{"formula": "simple cubic Ge", "sg": "Pm-3m, no. 221", "xc": "rVV10", "N(E) within ~0.2 eV of EF [states/eV per atom]": 0.497, "Fermi velocity averaged over the Fermi surface [10⁵ m/s]": 13.75, "GH [GPa]": 25.09, "Hill-averaged Young's modulus [GPa]": 66.57, "elastic constant C11 [GPa]": 134.9, "elastic constant C12 [GPa]": 28.50, "experiment": "Ge (Fd-3m): shear modulus = 54.6 GPa, Young's modulus = 130 GPa"}
{"formula": "AlB2-type NbB2", "sg": "P6/mmm", "case": "at 5 GPa", "xc": "PBEsol", "N(E) within ~0.2 eV of EF [states/eV per atom]": 0.335, "Fermi velocity averaged over the Fermi surface [10⁵ m/s]": 8.302}
{"formula": "Pb2NbTiO6", "sg": "P4/mmm", "xc": "PBE", "N(E) within ~0.2 eV of EF [states/eV per atom]": 0.255}
{"formula": "Rh2CoNiAl4", "sg": "P4/mmm", "xc": "r2SCAN", "N(E) within ~0.2 eV of EF [states/eV per atom]": 0.406, "spin polarization P close to the Fermi level [%]": 30.75, "maximum local spin moment [μB]": 0.847}